Computed values

We ran r2SCAN on Rb2OsAs2 [Ibam] and found that its magnetic moment is 0.0 Bohr magnetons per atom.
We ran PBE on α-NaAlH4 and found that its shear modulus G is 12.1 GPa and its Young modulus is 30 GPa.
When Ra2LaTaO6 [C2/m] is calculated with HSE06, the magnetic moment is 0.0 Bohr magnetons per atom.
When CoPtS2Br2 [R-3m] is calculated with r2SCAN+rVV10, the site magnetic moment (max.) is 2.54 μ_B and the μ_0M_s is 0.00 T.